| crystal | symmetry | system | functional | remark | result |
|---|---|---|---|---|---|
| SiO2(101) (α-cristobalite, single SiOH: 4.9 nm⁻²) | - | O atom (in C2H6InO3; bonded to 2 O) of the adsorbed product of the step O-InMe2* + O3 → O-InMe(CH2-OOOH)* (earlier: InMe3 binds at O-H and loses Me as CH4), surface concentration Γ = 0.61 nm⁻² | r²SCAN ΔSCF on r²SCAN+rVV10 geometries | not checked against measurements; the product may have lower forms; less sure, as electrons probably drifted into a level that the hole pulls down | core-level O 1s binding-energy shift (relative to O bonded to 2 O in gaseous O3) -7.05 eV; final-state (screening) part of the O 1s shift (relative to O bonded to 2 O in gaseous O3) -2.54 eV |
| CH3C(CH2)NH2 on Ni/Si-terminated NiSi(111) | - | - | detailed balance with unit sticking on r²SCAN+rVV10//rev-vdW-DF2 | the same calculation in rev-vdW-DF2 missed its lab check on binding energies | log10 of the desorption rate constant in s⁻¹ at 200 °C -8.5; log10 of the desorption rate constant in s⁻¹ at 300 °C -3.6; log10 of the desorption rate constant in s⁻¹ at 400 °C -0.2 |
| dissociation of Ti(CH3CH(CH3)O)(NH)* into Ti(NH)* and CH3CH(CH3)O* on N/Ti-terminated TiN(100) | - | - | rev-vdW-DF2 | this method missed its lab check | activation energy from the adsorbed reactant 2.17 eV |
| dissociation of Al(acac)* into Al* and acac* on Mo(321) | - | acac: acetylacetonate | rev-vdW-DF2 | this method puts whole depositions too far uphill | reaction energy relative to isolated adsorbed species, without coadsorbate interactions -0.15 eV |
| amorphous InZnO_x (In/Zn = 2/1) | - | In atom (bonded to 6 O; 2.92 Å from the defect) at an O vacancy holding two H (charge +2; as one H on metal and a hydroxyl; the missing O was bonded to 4 In; nearest metals In at 2.1 Å, In at 2.2 Å, In at 2.7 Å, In at 3.1 Å and In at 3.5 Å) | LAK on r²SCAN geometries | such values missed their lab check, which had only other elements; a learned potential made the glass | ¹¹⁵In nuclear quadrupole coupling constant (C_Q) -210 MHz |
| α-Al2O3 | No. 167 | oxygen self-interstitial (O_i), M_tot = 2 μ_B at q = +2, M_tot = 1 μ_B at q = +1 | HSE06 | the same atoms are lower as another defect; the spin is unsure; from an extrapolated curve; such values missed their lab check | E(q = +2, Req of q = +1) − E(q = +2, Req of q = +2) 1.09 eV; Huang–Rhys factor in charge state +2, starting from the geometry of charge state +1 18 |
| loss of one H atom from adsorbed CH3C(O)CHCHCHCH to the Rh(111) surface, leaving CH2C(O)CHCHCHCH* and H* | - | - | r²SCAN+rVV10//rev-vdW-DF2 | the same calculation in rev-vdW-DF2 missed its lab check; the slab's lower magnetic state isn't used | activation energy from the adsorbed reactant 0.45 eV |
| adsorbate-free Ru (0001) facet | - | C atom (in C8H10ORu; bonded to 2 H, C and Ru) of reacted RuCpEt(CO)2 (split into C8H10ORu (on Ru) and CO (on Ru)), surface concentration Γ = 0.99 nm⁻² | r²SCAN ΔSCF on r²SCAN+rVV10 geometries | its lab check passed, but had no case like this; other products may be lower | EB(C 1s) (EF = 0, calibrated to one experimental line) 283.30 eV |
| amorphous InZnO_x (In/Zn = 1/1) | - | O atom (bonded to 1 In and 3 Zn; 3.11 Å from the defect) at an O vacancy holding one H (charge -1; as H on metal; the missing O was bonded to 1 In and 3 Zn; nearest metals Zn at 1.8 Å, Zn at 2.1 Å, In at 2.2 Å, Zn at 2.4 Å and Zn at 3.3 Å) | r²SCAN | not checked against measurements; a learned potential made the glass; it may ionize in a larger cell; metals trap two of the electrons, and in HSE06 such forms are almost never as stable as charge +1; without the cell's charged background, about 0.2 eV higher per unit of positive charge; with the core hole its sign may differ | O 1s binding energy shift without final-state effects, relative to the O average in the defect-free film 0.00 eV; initial-state chemical shift of the O 1s XPS binding energy from the same atom's defect-free value -0.01 eV |
| gaseous InMe(OtBu) | - | name: (tert-butoxo)(methyl)indium | binary-encounter-Bethe (BEB) theory on Hartree-Fock orbitals with an ωB97M-V threshold | not checked against measurements | Maxwellian EII rate coefficient at kT_e = 2 eV 6.4e-16 m³/s; Maxwellian EII rate coefficient at kT_e = 3 eV 4.2e-15 m³/s; Maxwellian EII rate coefficient at kT_e = 5 eV 2.5e-14 m³/s; Maxwellian EII rate coefficient at kT_e = 10 eV 1.3e-13 m³/s |
| Σ19 (331)[1-10] symmetric tilt grain boundary in rock-salt TiC | - | - | RPBE | not checked against measurements | work of separation 4.53 J/m² |
| self-trapped holes (a peroxide at charge +2) in amorphous InGaZnO4 (cooled at 3 K/ps) | - | on atoms within a few Å of an O site at the top of the valence band, originally bonded to Zn at 1.86 Å, In at 2.03 Å, In at 2.10 Å, Fermi level at the conduction band minimum, against the perfect film | HISS | a learned potential made the glass; not checked against measurements, and a related check on crystals missed; one site in one model | E_form, charge state +2 3.82 eV |